Calculated properties

* Bi5SbS4Te5 (P1), neutral Bi monovacancy (VBi) (site 2 of 5), supercell size: 30 atoms: vdW-DF-cx computed widest gap near the Fermi level 0.475 eV, computed gap between filled and empty levels 0.000 eV
* Pd8Te (I4/mmm), (100) surface, 8.3 Å film: HISS (remark: doubtful: it includes the strain energy of another functional's geometry) surface energy 1.39 J/m²